InGaZnO4 in the amorphous phase, O atom (bonded to 4 Zn; 3.91 Å from the defect) at interstitial H (charge -1; as a hydroxyl; nearest metals Ga at 2.4 Å, Zn at 2.6 Å, In at 2.8 Å, Ga at 3.1 Å and Zn at 3.3 Å) / HSE06 on r2SCAN geometries (remark: such values missed their lab check; a learned potential made the glass; metals trap two of the electrons, and in HSE06 such forms are almost never as stable as charge +1; includes a lasting rearrangement of the glass) / electric quadrupole coupling constant C_Q of the O-17 nucleus: -1.79 MHz